First-principles data

| Compound | Symmetry | Method | Figure of merit for sensing in a substrate-clamped film [GV/m] |
|---|---|---|---|
| calcium telluride (CaTe) | P6₃/mmc, no. 194 | derived from a symmetry test for piezoelectricity | 0.0 |